Task: estimate the r2SCAN result for Mg2Pt3O8 (R-3m, no. 166).
Answer: shear modulus μ 43 GPa and elastic modulus 119 GPa

Task: estimate the r²SCAN+rVV10 result for ordered Ga0.5Al0.5Sb (R3m, no. 160).
Answer: E_f -0.22 eV per atom

Q: What does PBEsol give for the (130) facet of CrB-type TaB?
A: The surface energy per unit area is 3.85 J/m2.

Task: estimate the r2SCAN result for Sr4H7 (Pm).
Answer: E_f -0.61 eV per atom

Task: estimate the AFQMC on cohesion (against r²SCAN) result for Li2ZnGeS4 (I-42m).
Answer: cohesive energy correction ΔE_coh from AFQMC 0.09 eV per atom

Task: estimate the r2SCAN result for Ir3Ge (I4/mcm).
Answer: cell volume per atom 14.3 Å³ per atom

Task: estimate the r²SCAN+rVV10 result for Ga2GeO5 (P-1, no. 2).
Answer: density 5.80 g/cm^3, signed distance to the hull of all other phases (positive above) 18 meV per atom and crystal binding energy relative to isolated atoms 5.08 eV per atom
Experimentally, Ga2GeO5 (Pnnm) has a density of 4.98 g/cm³.

Task: estimate the r2SCAN result for SrWN3 (C2/m, no. 12).
Answer: cell volume per atom 16.2 Å³ per atom

Q: What does r²SCAN+rVV10 give for Pr4AsS3 (Pm-3m)?
A: The shear modulus μ is 47 GPa and the elastic modulus is 119 GPa.

Task: estimate the r2SCAN result for Sc3TiO6 (R3).
Answer: average voltage vs. Li down to 0.05 V 0.71 V, specific capacity for lithium down to 0.05 V 288 mAh/g and relative volume change upon reaction with lithium down to 0.05 V 22 %

Q: What does r²SCAN+DMFT at 600 K with U = 6.9 eV and a fixed double counting, paramagnetic give for MnCoB3 (Cmcm, no. 63) (u: 6.9, double counting: fixed, bands: r2scan, kelvin: 600)?
A: The paramagnetic DMFT band gap is 0.0 eV, the DMFT long-time local moment along one axis in the paramagnetic state, maximum over sites is 1.45 Bohr magnetons and the largest instantaneous local magnetic moment along one axis from DMFT is 2.28 Bohr magnetons.

Q: What does r²SCANh give for NiCrTiS4 (Imma, no. 74)?
A: The magnetic moment per atom is 0.29 μB/atom.

Task: estimate the r2SCAN result for ordered NiGe0.125Si0.875 (P-1, no. 2).
Answer: bulk modulus 176 GPa

Q: What does AFQMC on cohesion (with the RPA's size correction) give for Li2BeI4 (I-42m)?
A: The cohesive energy from auxiliary-field quantum Monte Carlo is 2.888 eV per atom and the relative correlation contribution to the cohesive energy is 31 %.

Task: estimate the r2SCAN result for fluorite-type PtGa2 (Fm-3m).
Answer: density 10.62 g/cm^3, signed distance to the hull of all other phases (positive above) -44 meV per atom, crystal binding energy relative to isolated atoms 4.41 eV per atom and total DOS at the Fermi energy 0.36 per eV per atom

Q: What does diffusion Monte Carlo on cohesion (with LDA's fixed nodes, against r²SCAN) give for Cs2Te2 (Pbam, no. 55)?
A: The diffusion Monte Carlo correction to the cohesive energy is 0.20 eV per atom.